First-principles data

crystal  case  functional  remark  energy of the heaped or upright form less the flat-lying form [eV]
Ni_6 on bare β-Mo2N-type tetragonal W2N(001)  prior to any reaction with the substrate  r2SCAN+rVV10  this method missed its lab check; rests on an intact structure that is metastable against reacting with the surface; the slab's magnetism may be an artefact; the surface is metastable, as it has a lower form; the flat form isn't level  2.19
a 5-atom Ta cluster on hydroxylated α-Al2O3(0001), with 15.3 bridging OH per nm²  unreacted with the surface  r2SCAN+rVV10  this method missed its lab check; rests on an intact structure that is metastable against reacting with the surface; the flat form isn't level  -3.19
Co ad-cluster of 4 atoms on Ru(0001)  prior to any reaction with the substrate  RPBE  the same calculation in r2SCAN+rVV10 missed its lab check  0.91
5-atom Rh cluster on TiN(111) terminated by a complete O layer at the positions of the next N layer  prior to any reaction with the substrate  r2SCAN+rVV10  this method missed its lab check; rests on an intact structure that is metastable against reacting with the surface; an idealized termination  -1.04
cluster of 2 Au atoms on a MoS2 monolayer  prior to any reaction with the substrate  rev-vdW-DF2  the same calculation in r2SCAN+rVV10 missed its lab check  -0.42
adsorbed nickel cluster of 6 atoms on clean GaN(10-10)  prior to any reaction with the substrate  r2SCAN+rVV10  this method missed its lab check; the flat form isn't level  0.29
Co_3 on clean Si(100)-p(2×2) with buckled dimers  prior to any reaction with the substrate  r2SCAN+rVV10  this method missed its lab check; an atom lies within the surface; rests on an intact structure that is metastable against reacting with the surface; the flat form isn't level  -0.23
5-atom Ag cluster on α-cristobalite SiO2(101) with 4.9 F per 100 Å²  prior to any reaction with the substrate  r2SCAN+rVV10  this method missed its lab check; the program warned about an electronic state  0.05
Co_6/m-HfO2(-111) (clean surface)  prior to any reaction with the substrate  r2SCAN+rVV10  this method missed its lab check; the flat form isn't level  -0.01
adsorbed copper cluster of 5 atoms on clean InP(110)  prior to any reaction with the substrate  r2SCAN+rVV10  this method missed its lab check; may include a change of the surface itself; an atom lies within the surface; rests on an intact structure that is metastable against reacting with the surface  -0.27
a 3-atom W cluster on bare β-Si3N4(0001)  unreacted with the surface  PBEsol  the same calculation in r2SCAN+rVV10 missed its lab check; the surface is metastable, as it has a lower form  0.52
5-atom tin nucleus on the graphene surface  prior to any reaction with the substrate  r2SCAN+rVV10  this method missed its lab check  -0.80